First-principles data

GaAs, pair made of Be on the Ga site and an As vacancy defect (BeGa–VAs), spin magnetic moments of 0 and 1 μB in charge states +2 and +1, respectively
functional: HISS + one-dimensional multiphonon theory with HSE06 coupling
remark: one charge is never the lowest (negative U); such values missed their lab check badly, and real capture can be far faster
direct non-radiative multiphonon capture cross-section for holes at 300 K, defect initially in charge state +1: 1e-16 cm²

Si in Fd-3m, ordered alloy with Te on 1 of 16 Si sites, Si15Te (R3m), uncharged cell, stretched in the [111] direction with all other strains free to relax
functional: r2SCAN
remark: the cell distorts with no load, and only one orientation of that was followed; a metastable form, as the cell has a lower one with no load
lateral strain ε_lat parallel to [1-10] at 1% axial extension: -0.2 %
lateral strain ε_lat parallel to [1-10] at 2.5% axial extension: -0.5 %
lateral strain ε_lat parallel to [1-10] at 5% axial extension: -1.0 %
lateral strain ε_lat parallel to [1-10] at 7.5% axial extension: -1.4 %
lateral strain ε_lat parallel to [1-10] at 10% axial extension: -1.6 %
lateral strain ε_lat parallel to [1-10] at 12.5% axial extension: -1.8 %

gas-phase dissociation AsMe2(tBu)⁺ → AsMe2⁺ + tBu
functional: ωB97M-V//ωB97X-D3(BJ)
remark: not checked against measurements
dissociation energy at 0 K: 2.55 eV

uncovered (110) face of tungsten, N atom (bonded to 2 C and Si, and to W of the surface; one of 3 alike) of intact adsorbed SiH(NMe2)3, θ = 0.88 nm⁻²
functional: RPBE ΔSCF on r2SCAN+rVV10 geometries
remark: not checked against measurements; at best metastable, as a reacted form is lower
ΔBE(N 1s) vs. N bonded to 2 C and Si in SiH(NMe2)3(g) (adsorbate-free surface work function added): 0.28 eV